First-principles data

Sc3AlO6 (Cmc2_1), S-for-O substitution (site 2 of 4), 4.17% S substitution by DD-r2SCANH -> calculated largest spacing between adjacent energy levels near the Fermi level 6.398 eV, calculated ε(lowest unoccupied) − ε(highest occupied) 6.398 eV